orthorhombic As<sub>2</sub>BaHgSr (Cmc2<sub>1</sub>) | hybrid DFT (HSE06) | mean electron effective mass: 0.12 electron masses
orthorhombic ClF<sub>3</sub>Li<sub>2</sub>Pd (Amm2) | HISS | mean electron effective mass: 0.93 electron masses
Zn5S4Se (R3m) | hybrid DFT (HSE06) | mean electron effective mass: 0.18 electron masses
rhombohedral Cl<sub>6</sub>SnZn (R-3) | DFT (PBEsol) | mean electron effective mass: 0.48 electron masses
triclinic CdGa<sub>2</sub>S<sub>3</sub>Se (P1) | DFT (r2SCAN) | mean electron effective mass: 0.22 electron masses
monoclinic CaS<sub>3</sub>Sn<sub>2</sub>SrTe (Pm) | DFT (PBEsol) | mean electron effective mass: 0.31 electron masses
cubic BaF<sub>6</sub>Ge (Fm-3m) | AM05 | mean electron effective mass: 0.66 electron masses
rhombohedral Pb<sub>4</sub>SSe<sub>2</sub>Te (R3m) | hybrid DFT (HSE06) (remark: doubtful) | mean electron effective mass: 0.15 electron masses
LuBS3 (C2/m) | DFT (PBEsol) (remark: doubtful: two programs disagree under PBEsol) | mean electron effective mass: 0.99 electron masses
monoclinic Pb<sub>3</sub>SSe<sub>3</sub>Sn (Cm) | DFT (r2SCAN) (remark: doubtful) | mean electron effective mass: 0.22 electron masses
trigonal Cd<sub>2</sub>HgTe<sub>4</sub>Zn (P3m1) | DFT (r2SCAN) | mean electron effective mass: 0.06 electron masses
monoclinic TaRbSCl₄ (C2) | r²SCAN+D3(BJ)+SOC | mean electron effective mass: 1.69 electron masses
tetragonal HgI<sub>4</sub>Li<sub>2</sub> (P-42m) | DFT-LDA | mean electron effective mass: 0.21 electron masses
monoclinic Mg<sub>2</sub>SSe<sub>4</sub>Zn<sub>3</sub> (Cm) | DFT (PBEsol) | mean electron effective mass: 0.14 electron masses
trigonal Ca<sub>2</sub>Mg<sub>6</sub>N<sub>6</sub>Sr (P-31m) | DFT (PBEsol) | mean electron effective mass: 0.21 electron masses
rhombohedral Al<sub>4</sub>As<sub>2</sub>PSb (R3m) | DFT (PBEsol) | mean electron effective mass: 0.33 electron masses
BiSbIn2S6 (Pm) | MGGAC | mean electron effective mass: 0.37 electron masses
Sr2Ge (Fm-3m) | DFT (r2SCAN) | mean electron effective mass: 0.59 electron masses
orthorhombic Al<sub>4</sub>As<sub>2</sub>InP<sub>3</sub> (Imm2) | DFT (r2SCAN) (remark: doubtful) | mean electron effective mass: 0.33 electron masses
tetragonal AuI<sub>2</sub>Rb<sub>3</sub> (I4/mmm) | r²SCAN+D3(BJ) | mean electron effective mass: 0.60 electron masses
trigonal C<sub>2</sub>CsKPd (P3m1) | mBJ | mean electron effective mass: 0.61 electron masses
Ac4SeS3Te2 (Cm) | DFT (r2SCAN) (remark: doubtful) | mean electron effective mass: 0.59 electron masses
tetragonal In₂GaAlSb₄ (I4̄) | SCAN (remark: doubtful: the gap is so narrow that the bands may be inverted) | mean electron effective mass: 0.01 electron masses
tetragonal Au<sub>2</sub>GeMgS<sub>4</sub> (I-4) | DFT (r2SCAN) | mean electron effective mass: 0.14 electron masses
tetragonal Au<sub>2</sub>HgS<sub>4</sub>Si (I-42m) | HISS+SOC | mean electron effective mass: 0.17 electron masses
Ga2AlTe3 (C2/m) | r²SCAN+D3(BJ) | mean electron effective mass: 0.25 electron masses
monoclinic BrClGe<sub>3</sub>S<sub>2</sub> (Cm) | DFT-LDA | mean electron effective mass: 0.27 electron masses
Mg5ZnTe2SSe3 (P1) | OFR2 | mean electron effective mass: 0.20 electron masses
rhombohedral GeI<sub>6</sub>Sr<sub>2</sub> (R-3m) | r²SCAN+D3(BJ) | mean electron effective mass: 0.40 electron masses
trigonal B<sub>2</sub>H<sub>2</sub>O<sub>3</sub>Sn (P31m) | DFT (r2SCAN) | mean electron effective mass: 1.26 electron masses
monoclinic Ca<sub>5</sub>MgS<sub>6</sub> (C2/m) | DFT (PBEsol) (remark: doubtful) | mean electron effective mass: 0.41 electron masses
CaMgSe2 (R-3m) | DFT (PBEsol) | mean electron effective mass: 0.41 electron masses